Calculated properties

In vacancy near the interface of Al2O3 on an In-terminated InP(001) surface, 9.4 Å into the InP from interface 2, the lower cation-terminated (001) face of InP against Al2O3, at a site bonded to 4 P / r²SCAN (remark: one site in one model; the defect moves or rebonds away from this site; the same calculation in HSE06 missed its lab check) / (+1/-3) charge transition level above the VBM of InP 0.81 eV
beta-Si3N4, nearest-neighbor O(N)–Hf(Si) pair, charge 0, spin 1/2, on the N site with 3 Si at a mean 1.73 Å, about Cs symmetry, nucleus: Si with 1 O at 1.70 Å and 3 N at 1.70 to 1.71 Å, 3.29 Å from the atom with the most spin / DD-PBE0 on HSE06 geometries (remark: this charge is never the stable one) / net spin within the atom's Voronoi cell 0.004 electrons
a free-standing (110) film of 10 cation layers cut from rock salt (Fm-3m) GaN, 2×2 cell, with 5 H2O taken up on each face per 50 Å² cell / one-shot HSE06 on r²SCAN+rVV10 orbitals and geometries (remark: the same calculation in r2SCAN+rVV10 missed its lab check; the bare film is only metastable) / ΔE per adsorbed H2O with respect to the clean film (negative when adsorption is favored) -2.704 eV
ScAl7N8 [Cm], Ce on Al's site, an ordered alloy, on the 2a site with 4 N neighbours at a mean 1.91 Å / r²SCAN (remark: this charge state isn't settled) / Bader charge of the Ce atom in charge state +2 2.04 e
(2×1) Ge(100) with one hydrogen atom chemisorbed on each atom of the surface dimers, etch step (*Ge)2(*GeH)Ge(OCH3) + HF(g) → (*Ge)2GeF(OCH3) + *GeH2 (HF breaking the Ge-Ge dimer bond), in-plane cell area of 1.28 nm² / HSE06-D3(BJ)//r²SCAN+rVV10 (remark: r2SCAN+rVV10 missed its lab check on barriers) / forward barrier from the adsorbed state 1.61 eV / ΔETS vs. isolated reactants 1.07 eV / activation energy of the reverse reaction 1.51 eV
amorphous In-Zn oxide (In:Zn = 1:5), Zn atom (bonded to 5 O; to 4 O without the defect; 2.76 Å from the defect) at interstitial H (charge -1; as a hydroxyl; nearest metals Zn at 2.0 Å, Zn at 2.3 Å, Zn at 2.5 Å, Zn at 2.5 Å and Zn at 2.8 Å) / r²SCAN (remark: not checked against measurements; a learned potential made the glass; it may ionize in a larger cell; metals trap two of the electrons, and in HSE06 such forms are almost never as stable as charge +1; without the cell's charged background, about 0.2 eV higher per unit of positive charge; with the core hole its sign may differ) / initial-state Zn 1s core-level binding energy shift relative to the Zn average in the defect-free film -0.08 eV / Zn 1s binding energy shift in the initial-state approximation, relative to the same atom without the defect -0.04 eV
zinc-blende Si0.5Ge0.5, point defect Se(Si), an ordered alloy, charge +1, spin 1/2, about Td symmetry, nucleus: Ge with 4 Si at 2.40 Å, 6.6 Å from the atom with the most spin, mean of 12 alike / PBEsol on HSE06 geometries / net spin within the atom's Voronoi cell 0.001 electrons
AlN(10-10), with one OH on each top Al and one H on each top N, after adsorbing 6.5 HCl per nm², 0.93 nm² cell / r²SCAN+rVV10 (remark: a rebuilt layer, which a real surface needn't reach; the starting surface has a lower form) / average Bader atomic charge before the modification, for lifted surface Al bonded to 2 of the added Cl 2.52 e / mean Bader charge after the modification, lifted surface Al bonded to 2 Cl of the added atoms 2.50 e / average length of the intact Al–N back bonds before surface modification (lifted surface Al bonded to 2 added Cl) 1.896 Å / mean interatomic distance r(Al–N) in the modified structure for intact back bonds of outward-displaced surface Al coordinated by 2 added Cl 1.877 Å
oxygen vacancy with incorporated nitrogen near the interface between amorphous ZrO2 and the amorphous SiO2 beneath it, distance from interface 1 into the amorphous ZrO2: 0.3 Å / HSE (remark: one site in one model; not checked against measurements) / detachment energy of nitrogen as a free atom, with the charge state staying at +1 4.20 eV / detachment energy of nitrogen as a free atom, with the charge state staying at 0 4.83 eV / nitrogen binding energy (positive when bound, relative to the free atom) for EF at the bottom of the conduction band of amorphous ZrO2 8.20 eV
a shorted capacitor of polar (Pca21) Hf0.5Zr0.5O2 (001) between Mo(110) electrodes, 8 cation planes thick, ordered alloy, bcc Mo strained to fit the film, abrupt single-domain model, polarization counted from cubic fluorite, with V in place of all the outermost cations and 1/2 O added for each outermost cation at its top interface, polarized away from the top interface, planes counted from the interface that the polarization points away from / r²SCAN+rVV10 (remark: not checked against measurements) / LDOS at EF (cation plane 7) 0.0075 per eV per cation / LDOS at EF (cation plane 8) 0.16 per eV per cation
Ti(OiPr)4 adsorbed on bare Cu2O(111), molecular adsorbate, areal density 0.81 nm⁻² / r²SCAN+rVV10 / slab deformation energy 1.02 eV / deformation energy of the adsorbate 1.99 eV / interaction term of the adsorption energy, with adsorbate and surface in their deformed geometries -6.38 eV / nonlocal correlation contribution to the adsorption energy (dispersion) -1.23 eV
loss of one H atom from adsorbed HCOOH to the Mo(321) surface, leaving COOH* and H*, at a bromine precoverage of 6.3 atoms per nm², A = 1.11 nm² / RPBE//rev-vdW-DF2 (remark: any barrier to entering the layer is left out) / transition-state energy referenced to the vapor-phase reactant 0.62 eV
the reaction AlH(iPr-amd)* → AlH* + iPr-amd* on Al/Cu-terminated θ-CuAl2(101), iPr-amd: N,N'-diisopropylacetamidinate / optB88-vdW//rev-vdW-DF2 (remark: the same calculation in rev-vdW-DF2 missed its lab check) / barrier height from the adsorbed reactant to the transition state 0.80 eV
bare monoclinic HfO2(-111) substrate, ordered monolayer of the carboxylic acid C7H5F9O2 (R-COOH → RCOO* + H*, R = 1H,1H,2H,2H-perfluorohexyl, H* on a surface anion), packing density 2.29 molecules/nm², 1 per supercell / BEEF-vdW on rev-vdW-DF2 geometries (remark: not checked against measurements) / monolayer formation energy per molecule from the uncoated substrate and the vapor (negative values favorable) -2.62 eV
WSi2 [I4/mmm], Ir migration by the vacancy mechanism, starting from Ir on Si's site and a vacancy of Si, whose lowest pair has Ir moved to W's site / r²SCAN / Q_Bader(Ir), lowest-energy state -1.80 e / m_Ir, lowest-energy state 0 μ_B / ground-state relaxation volume 0.6 Å³ / shortest Ir–Si interatomic distance in the most stable configuration 2.40 Å / shortest Ir–W interatomic distance in the most stable configuration 2.62 Å
cubic ZrN [Fm-3m], substitutional Al on the Zr site at the coherent (111) twin boundary with the mirror plane on the cation layer / r²SCAN / Q_Bader(Al), site nearest the fault plane 2.35 e / nearest-neighbour distance of Al at the site closest to the fault plane 2.09 Å / net atomic charge of Al from Bader analysis, far from the fault 2.51 e / nearest-neighbor distance of Al far from the fault 2.14 Å / relaxation volume far from the fault -6.0 Å³